Compound	Symmetry	Method	Volume [Å^3/atom]
Ho<sub>3</sub>NbO<sub>7</sub>	Cm	DFT (PBE)	13.4